At the DD-PBE0 on HSE06 geometries level, a Bi_Y center in cubic yttrium sesquioxide (charge +1, spin 1/2, on the Y site with 6 O at a mean 2.28 Å, about S6 symmetry, nucleus: Y with 6 O at 2.28 to 2.30 Å, 5.31 Å from the atom with the most spin, mean of 6 alike) (remark: this charge is never the stable one; the isotropic part lacks core polarization) shows a ⁸⁹Y isotropic hyperfine coupling constant of -0.78 MHz and an A_dip(⁸⁹Y) (A∥ = A_iso + 2A_dip) of -0.05 MHz.